Computed values

| compound | symmetry | theory | energy of cohesion [eV per atom] |
|---|---|---|---|
| L21 GaTiNi<sub>2</sub> | - | r2SCAN | 4.75 |
| monoclinic NiP2 | C2/c | r2SCAN+rVV10 | 4.42 |